formula; system; functional; remark; result
reaction Ir(EtCp)(cod)* → Ir(EtCp)* + cod* on Ir(211) precovered with 7.7 CO per nm²; 1.82 nm² cell, cod: 1,5-cyclooctadiene; harmonic transition-state theory on r2SCAN+rVV10//rev-vdW-DF2; "the same calculation in rev-vdW-DF2 missed its lab check on clean surfaces' barriers; the path may rise further; only an estimate, as no saddle converged; may be too fast, as any rise to the separated fragments isn't counted"; "log10 of the forward rate constant in s⁻¹ at 200 °C -24.6; log10 of the forward rate constant in s⁻¹ at 300 °C -17.9; log10 of the forward rate constant in s⁻¹ at 400 °C -13.2; log10(reaction probability per collision from the gas) at 300 °C, site blocking by the layer ignored -16.9"
reaction Ru(Me-amd)2(CO)2* → Ru(Me-amd)2(CO)* + CO* on Ru(10-15) precovered with 5.9 NH per nm²; 1.69 nm² cell, Me-amd: N,N'-dimethylacetamidinate; harmonic transition-state theory on RPBE//rev-vdW-DF2; "the layer rearranges into a higher form than its reference, and a lower one may exist; the search may have missed a lower arrangement of the layer; may be too fast, as any rise to the separated fragments isn't counted; the reactant is unbound in this method, so this means little"; "log10 of the forward rate constant in s⁻¹ at 200 °C 9.0; log10 of the forward rate constant in s⁻¹ at 300 °C 9.7; log10 of the forward rate constant in s⁻¹ at 400 °C 10.2"
reaction Rh(Me-amd)(CO)2* → Rh(Me-amd)(CO)* + CO* on Rh(111) precovered with 10.2 Si per nm²; 1.57 nm² cell, Me-amd: N,N'-dimethylacetamidinate; harmonic transition-state theory on r2SCAN+rVV10//rev-vdW-DF2; "the same calculation in rev-vdW-DF2 missed its lab check on clean surfaces' barriers; the surface itself rearranges; the barrier may be too high, as the path starts above the reactants' lowest state; the slab's lower magnetic state isn't used; may be too fast, as any rise to the separated fragments isn't counted"; "log10 of the forward rate constant in s⁻¹ at 200 °C 2.8; log10 of the forward rate constant in s⁻¹ at 300 °C 4.5; log10 of the forward rate constant in s⁻¹ at 400 °C 5.7"
the reaction AlH(CH3)Cl* → AlHCl* + CH3* on Al-terminated Ni2Al3(10-11); -; harmonic transition-state theory on r2SCAN+rVV10//rev-vdW-DF2; the same calculation in rev-vdW-DF2 missed its lab check on barriers; "log10 of the forward rate constant in s⁻¹ at 200 °C 3.4; log10 of the forward rate constant in s⁻¹ at 300 °C 5.0; log10 of the forward rate constant in s⁻¹ at 400 °C 6.1; log10 of the backward rate constant in site⁻¹ s⁻¹ at 300 °C and unit coverages 4.9; log10 of the reaction probability per gas-surface collision at 300 °C 0.0"
reaction Mo((CH3)3CN)2(N(CH3)2)2* → Mo((CH3)3CN)(N(CH3)2)2* + (CH3)3CN* on Mo(321) precovered with 1.8 (CH3)3CN per nm²; simulation cell of 1.67 nm² in the surface plane; harmonic transition-state theory on r2SCAN+rVV10//rev-vdW-DF2; "the same calculation in rev-vdW-DF2 missed its lab check on clean surfaces' barriers; it may split as it lands; may be too fast, as any rise to the separated fragments isn't counted"; "log10 of the forward rate constant in s⁻¹ at 200 °C 5.7; log10 of the forward rate constant in s⁻¹ at 300 °C 6.8; log10 of the forward rate constant in s⁻¹ at 400 °C 7.5"
reaction Ru(tmm)(CO)2* → Ru(tmm)(CO)* + CO* on Al/Ru-terminated RuAl(110); tmm: trimethylenemethane; harmonic transition-state theory on rev-vdW-DF2; this method missed its lab check on barriers; "log10 of the forward rate constant in s⁻¹ at 200 °C 10.3; log10 of the forward rate constant in s⁻¹ at 300 °C 10.8; log10 of the forward rate constant in s⁻¹ at 400 °C 11.1; log10 of the backward rate constant in site⁻¹ s⁻¹ at 300 °C and unit coverages 7.2"
reaction MoH* + H* → Mo* + H2* on Mo/Si-terminated tetragonal MoSi2(110); -; harmonic transition-state theory on RPBE//rev-vdW-DF2; -; "common logarithm of the rate constant of the forward reaction in s⁻¹ per site, at 200 °C and unit coverages 9.4; common logarithm of the rate constant of the forward reaction in s⁻¹ per site, at 300 °C and unit coverages 10.0; common logarithm of the rate constant of the forward reaction in s⁻¹ per site, at 400 °C and unit coverages 10.4; log10 of the backward rate constant in site⁻¹ s⁻¹ at 300 °C and unit coverages 11.6"